Simulation summary

[PET-MAD-S 1.6 (machine-learned potential)] Pb2Cd2S3Te in Cm: VRH shear modulus G = 15.46 GPa, modulus of elasticity (Hill average) = 42.12 GPa, VRH Poisson's ratio = 0.363, polycrystalline longitudinal elastic wave velocity v_l = 3.204 km s⁻¹, transverse sound velocity v_t of the polycrystalline aggregate = 1.487 km s⁻¹, θ_D from the mean sound velocity = 169.1 K
[GGA-PBEsol] zincblende InP in #216: VRH shear modulus G = 31.99 GPa, modulus of elasticity (Hill average) = 82.64 GPa, C11 = 93.25 GPa, C12 = 52.50 GPa, C44 = 43.30 GPa, VRH Poisson's ratio = 0.292 [experimental value: shear modulus = 36.5 GPa (zincblende, isotropic polycrystal average), Young's modulus = 89 GPa, C11 = 102.2 GPa (zinc blende, 300 K), C12 = 57.3 GPa (zinc-blende, single crystal, 298 K, average of three measurements, ultrasound velocity), C44 = 46 GPa (cubic ZnS structure), Poisson's ratio = 0.36]
[GGA-PBEsol] CdZnGeO4 in Cm: VRH shear modulus G = 47.81 GPa, modulus of elasticity (Hill average) = 129.8 GPa, VRH Poisson's ratio = 0.357
[GGA-PBEsol] dreyerite (BiVO4): VRH shear modulus G = 36.96 GPa, modulus of elasticity (Hill average) = 100.7 GPa, C11 = 198.7 GPa, C12 = 44.57 GPa, C13 = 89.13 GPa, C33 = 284.9 GPa
[EAM (force field)] Pd-Pt-Al compound Pd3Pt9Al4 in #38 (remark: doubtful): VRH shear modulus G = 60.02 GPa, modulus of elasticity (Hill average) = 166.0 GPa, highest Gamma-point phonon wavenumber of the calculated cell = 297.9 cm^-1, energy of mixing ΔE_mix (reference states: Pt3Al and Pd3Al, both in space group P4/mbm) = 11.22 meV per atom, VRH Poisson's ratio = 0.383, polycrystalline longitudinal elastic wave velocity v_l = 4.566 km s⁻¹
[r2SCAN+D3(BJ)] AuTe2Cl in #1: VRH shear modulus G = 13.82 GPa, modulus of elasticity (Hill average) = 36.95 GPa, VRH Poisson's ratio = 0.336
[GGA-PBEsol] copper zirconium sulfide (Cu2ZrS3) in #12: VRH shear modulus G = 23.87 GPa, modulus of elasticity (Hill average) = 63.33 GPa, VRH Poisson's ratio = 0.327, polycrystalline longitudinal elastic wave velocity v_l = 4.385 km s⁻¹, transverse sound velocity v_t of the polycrystalline aggregate = 2.225 km s⁻¹
[GGA-PBEsol] ordered InP0.25As0.75 in #31: VRH shear modulus G = 27.34 GPa, modulus of elasticity (Hill average) = 70.90 GPa, VRH Poisson's ratio = 0.297, calculated Vickers hardness (empirical relation) = 4.128 GPa, polycrystalline longitudinal elastic wave velocity v_l = 4.184 km s⁻¹, transverse sound velocity v_t of the polycrystalline aggregate = 2.250 km s⁻¹
[GGA-PBEsol] indium gallium phosphide (InGa6P7) in #146: VRH shear modulus G = 49.18 GPa, modulus of elasticity (Hill average) = 122.9 GPa, C11 = 155.8 GPa, C12 = 49.34 GPa, C13 = 40.04 GPa, C33 = 166.1 GPa
[Stillinger-Weber (force field)] ordered Cd0.25Hg0.75Se in #121: VRH shear modulus G = 21.54 GPa, modulus of elasticity (Hill average) = 56.79 GPa, C11 = 74.08 GPa, C12 = 41.19 GPa, C13 = 41.02 GPa, C33 = 74.23 GPa
[SevenNet-l3i5 (machine-learned potential)] Sc2SeS in P63/mmc: VRH shear modulus G = 35.39 GPa, modulus of elasticity (Hill average) = 93.53 GPa, C11 = 129.1 GPa, C12 = 68.80 GPa, C13 = 69.66 GPa, C33 = 113.3 GPa
[MACE-MPA-0 (machine-learned potential)] platinum selenide (PtSe2) in #205: VRH shear modulus G = 31.72 GPa, modulus of elasticity (Hill average) = 85.41 GPa, C11 = 144.3 GPa, C12 = 66.81 GPa, C44 = 27.74 GPa, VRH Poisson's ratio = 0.346